DFT results

reaction SiH3CH3* → CH3* + SiH3* on Si-terminated CoSi2(111) precovered with 3.4 acac per nm², 1.49 nm² cell, acac: acetylacetonate
functional: optB88-vdW//rev-vdW-DF2
remark: the same calculation in rev-vdW-DF2 missed its lab check on clean surfaces' barriers; the surface itself rearranges; the layer has a lower arrangement that the search missed; the layer rearranges into a higher form than its reference, and a lower one may exist; the barrier may be too low, as DFT didn't follow the whole path; the reactant is unbound in this method, so this means little
intrinsic activation energy of the surface step, from the adsorbed reactant: 1.69 eV

loss of the cyclo-CCHCHCHCH ligand from Ir(cyclo-CCHCHCHCH)(CO)$_{2}$* to the Ir(100) surface, leaving Ir(CO)$_{2}$*
functional: r2SCAN+rVV10//rev-vdW-DF2
remark: the same calculation in rev-vdW-DF2 missed its lab check; an adsorbate's ring lies on the surface, and has nearly left its metal
intrinsic activation energy of the surface step, from the adsorbed reactant: 0.80 eV